When MoAl [P4/nmm, tetragonal] is calculated with DFT-r2SCAN, the volumetric mass density is 6.68 g cm⁻³, the decomposition energy ΔEd (compound minus competing phases) is 67 meV/atom and the density of states at the Fermi energy is 0.43 per eV per atom. When U3W2Co9B4 [P6/mmm, hexagonal] is calculated with DFT-r2SCAN, the maximum on-site magnetic moment is 2.03 μ_B, the spontaneous magnetization is 0.13 T and the absolute value of the spin polarization at EF is 39 %.